{"formula": "Rb2PdF3Br", "sg": "Amm2", "xc": "HSE", "lattice parameter a [Å]": 3.911, "b-axis length [Å]": 10.33, "c-axis length [Å]": 8.245, "ρ_calc [g/cc]": 4.128, "mean distance to the closest neighbouring atom [Å]": 2.296, "average distance from Rb to its 6 nearest neighbors [Å]": 2.942}
{"formula": "SrCaNCl", "sg": "R3m", "xc": "r2SCAN+D4", "ε_s": 12.9}
{"formula": "InPO4", "sg": "I4_1/amd", "xc": "HSE", "calculated energy gap [eV]": 5.14, "experimental value": "InPO4 (orthorhombic, Cmcm): band gap = 4.5 eV"}
{"formula": "Ti2PbO2", "sg": "I4/mmm", "xc": "r²SCAN", "lattice parameter a [Å]": 3.503, "c-axis length [Å]": 12.08, "ρ_calc [g/cc]": 7.506, "mean distance to the closest neighbouring atom [Å]": 2.250, "average distance from Ti to its 4 nearest neighbors [Å]": 2.013}
{"formula": "Cd2CoSn", "sg": "P63/mmc", "xc": "mTASK", "average DOS within approximately ±0.2 eV of the Fermi level [states/eV per atom]": 0.320}
{"formula": "Pd2B", "sg": "Pnnm", "case": "+2% uniaxial strain along [001]", "xc": "HSEsol", "remark": "without LO-TO splitting", "highest phonon wavenumber at q = 0 (without LO–TO splitting) [cm^-1]": 587}
{"formula": "NaCd2InSeS3", "sg": "Cm", "xc": "PET-MAD-S 1.6 (machine-learned potential)", "isotropic aggregate V_S [km/s]": 1.671, "Debye temperature Θ_D from the average sound velocity [K]": 187.9}
{"formula": "HSbS2", "sg": "C2/m", "xc": "PBEsol+D3(BJ)", "min. optical phonon freq. at Γ (imag. as negative) [cm^-1]": 59.45}
{"formula": "Rb2Sb2STe3", "sg": "P1", "xc": "GGA-PBEsol", "cell volume per atom [Å³ per atom]": 38.6}
{"formula": "ordered Ba0.75Sr0.25", "sg": "Fm-3m", "xc": "r²SCAN", "lattice parameter a [Å]": 10.01, "ρ_calc [g/cc]": 3.309, "mean distance to the closest neighbouring atom [Å]": 4.334}
{"formula": "Rb3KTe2", "sg": "P-4m2", "xc": "PET-MAD-S 1.6 (machine-learned potential)", "C44 [GPa]": 5.24, "Poisson's ratio (Hill)": 0.294, "speed of sound (longitudinal, polycrystalline) [km/s]": 2.597, "isotropic aggregate V_S [km/s]": 1.404, "Debye temperature Θ_D from the average sound velocity [K]": 126.6}
{"formula": "LiCdBi", "sg": "F-43m", "xc": "GGA-PBEsol", "ρ_calc [g/cc]": 6.932, "mean distance to the closest neighbouring atom [Å]": 2.945, "lattice parameter a [Å]": 6.801, "average Bi-site bond length (8 nearest neighbors) [Å]": 2.945}
{"formula": "Zr8Co2NiPt", "sg": "P422", "xc": "PET-OMat-S (machine-learned potential)", "min. optical phonon freq. at Γ (imag. as negative) [cm^-1]": 82.11}
{"formula": "Hf3TiN3", "sg": "R3m", "xc": "optB86b-vdW", "remark": "doubtful: it includes the strain energy of another functional's geometry", "E_f [eV per atom]": -1.66}
{"formula": "GeSb2Te4", "sg": "R3m", "case": "-1% biaxial strain in the (0001) plane", "xc": "HSE", "calculated direct band gap [eV]": 0.501}
{"formula": "LiBeAs", "sg": "P63mc", "xc": "r²SCAN", "E_f [eV per atom]": -0.57}
{"formula": "Rb2Na3LiH6", "sg": "C2", "xc": "r2SCAN+D3(BJ)", "directionally averaged hole effective mass (harmonic mean) [m_e]": 1.257, "ω_max(Γ) of the simulation cell [cm^-1]": 1047}
{"formula": "Cd3Zn2STe4", "sg": "Imm2", "xc": "HSE", "calculated direct band gap [eV]": 1.552, "directionally averaged hole effective mass (harmonic mean) [m_e]": 0.287}
{"formula": "tetragonal Ru2Ge3", "case": "biaxial ε_∥ = +3%, (001) plane", "xc": "PET-OMat-S (machine-learned potential)", "remark": "without LO-TO splitting", "highest phonon wavenumber at q = 0 (without LO–TO splitting) [cm^-1]": 289}
{"formula": "Zr3S5Se", "sg": "Cm", "case": "in the unit cell of Sn3S5Se", "xc": "r2SCAN+D3(BJ)", "calculated direct band gap [eV]": 1.219}
{"formula": "Ag2MgGeS2Se2", "sg": "Fmm2", "xc": "PET-OMAD-S (machine-learned potential)", "remark": "without LO-TO splitting", "highest phonon wavenumber at q = 0 (without LO–TO splitting) [cm^-1]": 342}
{"formula": "AlB3P4", "sg": "R3m", "xc": "GGA-PBEsol", "cell volume per atom [Å³ per atom]": 13.4}
{"formula": "Ta2W3Ru4", "sg": "P-3m1", "xc": "HISS", "remark": "doubtful", "average DOS within approximately ±0.2 eV of the Fermi level [states/eV per atom]": 0.585}
{"formula": "InGaO3", "sg": "Pcca", "xc": "HSE", "calculated energy gap [eV]": 2.99, "experimental value": "InGaO3 (β-Ga2O3 type, C2/m): band gap = 3.3 eV (approximate)"}